Simulation summary

silver bismuth selenide (Ag5BiSe4) [C2/m] by DFT (r2SCAN) (remark: elastically unstable) => theoretical density 7.68 g/cc